{"compound": "bare (-111) surface of monoclinic ZrO2", "system": "intact adsorbed SiMe3(NMe2), θ = 0.75 nm⁻²", "method": "r2SCAN on r2SCAN+rVV10 geometries", "change in vacuum level on adsorption (after minus before) [eV]": -0.79}
{"compound": "HfZrO4", "space_group": "Pc", "system": "interstitial F, an ordered alloy, in the lowest form on its migration path", "method": "HSE06", "remark": "a rival form or path lies close; not checked against measurements", "relaxation volume (charge state -1, electron reservoir at the VBM) [Å³]": 5.8, "relaxation volume ΔV_rel of the -1 charge state, Fermi energy at the conduction band edge [Å³]": 4.1}
{"compound": "InGaZnO4 in the amorphous state", "system": "O atom (bonded to 1 In, 1 Ga and 1 Zn; 3.46 Å from the defect) at interstitial H (charge -1; as a hydroxyl; nearest metals Zn at 2.4 Å, Ga at 2.6 Å, In at 2.6 Å, In at 2.9 Å and Zn at 3.2 Å)", "method": "r2SCAN", "remark": "such values missed their lab check; a learned potential made the glass; it may ionize in a larger cell; metals trap two of the electrons, and in HSE06 such forms are almost never as stable as charge +1; includes a lasting rearrangement of the glass", "¹⁷O C_Q [MHz]": 5.66, "η_Q": 0.23}
{"compound": "Ga-Zn-O in the amorphous phase (Ga:Zn at. ratio 1:2)", "system": "Zn atom (neighbours O at 1.91, 1.91, 1.99 and 2.13 Å; H at 1.87 Å; nearest metal Zn at 2.98 Å; 1.87 Å from the defect) at interstitial H (charge 0; as H on metal; nearest metals Zn at 1.7 Å, Zn at 1.8 Å, Zn at 1.9 Å, Zn at 2.8 Å and Zn at 3.5 Å)", "method": "r2SCAN", "remark": "a learned potential made the glass; the structure isn't a minimum in HSE06; this form is never the stable one in HSE06", "atomic s spin population ρ_s in the PAW sphere [electrons]": -0.004, "p-projected spin density integrated over the atomic PAW sphere [electrons]": -0.006, "on-site d spin population (PAW sphere) [electrons]": 0.051}
{"compound": "AlH3F* + RuF4* -> RuHF4* + AlH2F* on Al-terminated RuAl (100)", "method": "rev-vdW-DF2", "remark": "the barrier may be too low, as DFT didn't follow the whole path", "stretched Al-H bond length in the TS geometry (bond breaking) [Å]": 1.68, "d_TS(H-Ru), forming bond [Å]": 2.13, "rigid-slab imaginary frequency at the first-order saddle point, given as a positive number [cm^-1]": 97, "net atomic Bader charges summed over the adsorbate in the transition state [e]": -3.68, "zero-point vibrational energy correction to the forward reaction barrier [eV]": -0.05}
{"compound": "surface reaction CH3C(C)CHC(CH3)CH2O(ads) + O(ads) → CH3C(C)CHC(CH3)CHO(ads) + OH(ads) on Ru(10-11)", "method": "rev-vdW-DF2", "stretched C-H bond length in the TS geometry (bond breaking) [Å]": 1.41, "d_TS(H-O), forming bond [Å]": 1.20, "rigid-slab imaginary frequency at the first-order saddle point, given as a positive number [cm^-1]": 1459, "net atomic Bader charges summed over the adsorbate in the transition state [e]": -1.75, "zero-point vibrational energy correction to the forward reaction barrier [eV]": -0.20}
{"compound": "the gas-phase dissociation Nb(vinyl)F4⁺ → Nb(vinyl)F3 + F⁺", "method": "ωB97M-V//ωB97X-D3(BJ)", "remark": "not checked against measurements", "dissociation energy at 0 K [eV]": 12.96}
{"compound": "methylated amorphous SiO2 as a model for SiOCH, with 2.8 Si–CH3 nm⁻² and 1.4 OH nm⁻²", "system": "bis(ethylcyclopentadienyl)ruthenium adsorbed on a full inhibitor layer of butanoic acid (bound by nPrCOOH + OH* → C4H7O2* + H2O; 0.7 per nm²), lateral cell area: 1.45 nm²", "method": "r2SCAN+rVV10", "remark": "one patch of a glass that a learned potential made; the slab may have a lower form", "shortest C–Si distance between the molecule and the surface (C in the molecule, Si in the surface) [Å]": 3.53, "vertical distance of the precursor's Ru above the undisturbed layer's highest heavy atom [Å]": 1.4, "Q_Bader(adsorbate) [e]": 0.01}